First-principles data

When initially unpassivated GaAs(110) with hydrogen adsorbed to an areal density of 13.3 atoms/nm² (1.35 nm² slab cell) is calculated with r2SCAN+rVV10 (remark: a rebuilt layer, which a real surface needn't reach; from a provisional projection), the mean ICOHP in the unmodified structure for the back bonds to Ga that remain intact when surface As binds 3 added H and is lifted is -5.55 eV and the avg. intact As-Ga back-bond ICOHP (after modification, lifted surface As bonded to 3 added H) is -3.85 eV.